Eu2PdH4 (001) surface (Pnma), outermost layer Eu, subsurface 2 H by r2SCAN => empty surface states below conduction bottom 0.20 eV, tensile surface stress averaged over directions 0.5 N/m
BaIr2Si9 (001) surface (C2/c), outermost layer Si, subsurface 2 Si by r2SCAN => empty surface states below conduction bottom 0.20 eV, tensile surface stress averaged over directions 0.3 N/m
V2SiO4 (Pnma), (110) surface, ending in 2 O over SiO, O, V and 2 V by r2SCAN+U => empty surface states below conduction bottom 1.42 eV, tensile surface stress averaged over directions 0.4 N/m
Sr3Fe2WO9 (110) surface (C2/m), outermost layer half a plane of Fe, subsurface O (out of SrO3), half a plane of Fe, SrO2 (out of SrO3), half a plane of Fe and SrO by r2SCAN+U => empty surface states below conduction bottom 0.40 eV, tensile surface stress averaged over directions -0.1 N/m
monoclinic NaSbS2 (001) surface (C2/c), outermost layer NaSbS2, subsurface NaSbS2 by r2SCAN => empty surface states below conduction bottom 0.34 eV, tensile surface stress averaged over directions 0.5 N/m
Sr2CaSbN (100) surface (P4/mmm), outermost layer half a plane of SrCaN, subsurface SrSb by r2SCAN+rVV10 => empty surface states below conduction bottom 0.17 eV, tensile surface stress averaged over directions 1.0 N/m
vivianite (Fe3(PO4)2·8H2O), (20-1) face, outermost layer 2 H, subsurface 2 O, 2 H, 2 O and P by r2SCAN+U+rVV10 => empty surface states below conduction bottom 0.13 eV, tensile surface stress averaged over directions 0.7 N/m
Ba2CuF6 (104) surface (I4/mmm), outermost layer 1.5 F (out of CuF6), subsurface Ba, CuF4.5 (out of CuF6) and Ba by r2SCAN => empty surface states below conduction bottom 0.39 eV, tensile surface stress averaged over directions 0.0 N/m
Ga7AlP8 (100) surface (F-43m), outermost layer half a plane of Ga, subsurface 4 P by r2SCAN => empty surface states below conduction bottom 0.61 eV, tensile surface stress averaged over directions -0.1 N/m
Y3AlO6 (110) surface (Cmc21), outermost layer O, subsurface Y, O and Al by r2SCAN => empty surface states below conduction bottom 0.99 eV, tensile surface stress averaged over directions 0.2 N/m
As2Se3 (201) surface (C2/m), outermost layer Se, subsurface Se and As by r2SCAN+rVV10 => empty surface states below conduction bottom 0.14 eV, tensile surface stress averaged over directions 0.2 N/m
wurtzite AlSb (10-10) surface (P63mc), outermost layer AlSb, subsurface AlSb by r2SCAN+rVV10 => empty surface states below conduction bottom 0.21 eV, tensile surface stress averaged over directions 0.5 N/m
Ca4TiN4 (P-1), (101) surface, ending in Ca over CaN by r2SCAN => empty surface states below conduction bottom 1.14 eV, tensile surface stress averaged over directions 0.8 N/m
La4N2Se2S (010) surface (C2/m), outermost layer La4N2Se2S, subsurface La4N2Se2S by r2SCAN => empty surface states below conduction bottom 0.11 eV, tensile surface stress averaged over directions -0.2 N/m
Ba2InGaO5 (110) surface (Imma), outermost layer half a plane of InO, subsurface Ba by r2SCAN => empty surface states below conduction bottom 0.54 eV, tensile surface stress averaged over directions -0.1 N/m
Bi2CuO4 (P4/ncc), (001) surface, ending in CuO4 over 4 Bi by r2SCAN => empty surface states below conduction bottom 0.39 eV, tensile surface stress averaged over directions 0.6 N/m